Computed values

## full-Heusler FeCo$_2$Ga, titanium substituting for gallium (TiGa), 1 in 8
r2SCAN results
remark: doubtful
substitution energy: -0.39 eV

## iron(II) niobate (FeNb$_2$O$_6$) (C2/m), (010) slab, 7.5 Å film
SevenNet-0 (machine-learned potential) results
surface energy: 0.64 J/m2

## zirconium gallium tin nitride Zr$_4$GaSnN$_2$ (P-6m2), neutral gallium antisite on the zirconium site (GaZr) (site 1 of 2), 32-atom cell, from the pure elements
HSE06 results
remark: doubtful: it includes the strain energy of another functional's geometry
formation energy: 3.76 eV

## Y$_4$GaTeSe$_2$ (P2/m)
HSE03 results
density of states within about 0.4 eV of the Fermi level: 0.331 states/eV per atom